First-principles data

an extra In atom in amorphous SiO2 of ordinary density, built by bond switching, Fermi level at mid-gap by HSE06 on r²SCAN geometries (remark: not checked against measurements; the glass is a bond-switching model) -> equilibrium charge state 1 e